With DFT-HSE06, we obtain for a Si dangling bond (backed by three Si) with added F near the interface of nitrided SiO2 on Si(001) (Si side of interface 1, d = 1.4 Å) (remark: one site in one model; shallow levels aren't counted; a lower structure may be missing) a q for all E_F within the Si band gap of 0.00 e.